Calculations on ordered Ba0.8Sr0.2ZrO3 [R-3m] with the study of doping limits (r2SCAN, against HSE06's band edges) yield a n-type doping limit below the conduction-band bottom of -0.36 eV.

With the study of doping limits (r2SCAN, against HSE06's band edges), we obtain for delafossite CuScO2 [R-3m] a n-type doping limit below the conduction-band bottom of 1.68 eV and a p-type doping limit above the valence-band top of -0.48 eV.